| formula | space group | case | theory | remark | result |
|---|---|---|---|---|---|
| Ge2SiC | P3m1 | (11-20) surface, 7.1 Å film | r2SCAN | - | E$_{vac}$ − E$_{VBM}$ 4.59 eV |
| Ga$_{10}$AlSbP$_{12}$ | P1, no. 1 | - | GFN1-xTB (tight binding) | - | transverse elastic wave velocity in the polycrystal 2.553 km s⁻¹; θ$_D$ from the mean sound velocity 300.9 K |
| Al2AsSb | R3m | neutral Al vacancy (next to 1 As and 3 Sb), 28-atom cell, from the pure elements | PBE | doubtful | formation enthalpy 2.23 eV |
| CoPtSi$_2$ | Pmc2$_1$, no. 26 | (010) face, 17.7 Å film | PBEsol | - | surface energy γ 2.36 J/m^2 |
| GaAlNAs | R3m, no. 160 | - | PBE | - | DOS within ~0.2 eV of E$_F$ 0.157 states/eV per atom; ⟨v$_F$⟩ 4.812 10⁵ m/s |
| LuTiB$_2$O$_6$ | R$\bar{3}$, no. 148 | - | PBE | - | density 5.411 g cm⁻³; average nearest-neighbor distance 1.543 Å; lattice parameter a 4.814 Å; c-axis lattice parameter 15.62 Å; average distance d$_{avg}$ from Lu to the 6 nearest atoms 2.238 Å; average distance d$_{avg}$ from Ti to the 6 nearest atoms 2.084 Å |
| ordered Zr$_{0.5}$Ti$_{0.5}$Ge | Amm2, no. 38 | (010) face, 7.7 Å film | LDA | - | surface energy γ 1.83 J/m^2 |
| Fe2P-type Pt2Ge | P-62m | (10-10) surface, 11.8 Å film | PBE | - | DOS within ~0.2 eV of E$_F$ 0.319 states/eV per atom |
| ordered InAs$_{0.5}$Sb$_{0.5}$ | P3m1, no. 156 | neutral As vacancy, 36-atom cell | PBE | - | average nearest-neighbor outward relaxation at the defect site -0.202 Å; largest atomic shift in the host crystal 1.100 Å |
| HfPtS4 | P2/m | - | MACE-MPA-0+D3(BJ) (machine-learned potential) | - | volume per atom 19.9 A^3/atom |
| NiAs-type CrSb | P6$_3$/mmc, no. 194 | (10$\bar{1}$0) face, 13.9 Å film | PBE | - | surface energy γ 0.91 J/m^2 |
| FeSb2 | - | (001) film, about 8 Å thick, with Ni for the outermost Fe | r2SCAN | - | net magnetization 0.34 Bohr magnetons per atom |